Formula  Symmetry  Method  Remark  Energy of mixing from Sn2Si5C and Sn2Ge5C in the Cmm2 structure [meV/atom]
orthorhombic C1 Ge3 Si2 Sn2  #35  r²SCAN  doubtful: two programs disagree under PBEsol  -32.06